Computed values

At the DD-RSH-CAM level, a platinum atom occupying a tantalum lattice site (Pt(Ta)) in anosovite-type Ta3N5 (8f site, 6-fold N coordination, ⟨d⟩ = 2.09 Å) shows a distance from the Pt atom to its nearest neighbour, N (charge +3) of 2.04 Å, a displacement of the Pt atom from the lattice site (charge +3) of 0.13 Å, a distance from the Pt atom to its nearest neighbour, N (charge -1) of 2.06 Å, a displacement of the Pt atom from the lattice site (charge -1) of 0.11 Å, a distance from the Pt atom to its nearest neighbour, N (charge -3) of 2.01 Å and a displacement of the Pt atom from the lattice site (charge -3) of 0.75 Å.
At the DD-RSH-CAM level, a platinum atom occupying an indium lattice site (Pt(In)) in ordered In0.125Al0.875N (Cm, #8) (atomically ordered alloy) shows a distance from the Pt atom to its nearest neighbour, N (charge +3) of 1.89 Å, a displacement of the Pt atom from the lattice site (charge +3) of 0.09 Å, a distance from the Pt atom to its nearest neighbour, N (charge +2) of 1.95 Å, a displacement of the Pt atom from the lattice site (charge +2) of 0.12 Å, a distance from the Pt atom to its nearest neighbour, N (charge +1) of 1.98 Å and a displacement of the Pt atom from the lattice site (charge +1) of 0.05 Å.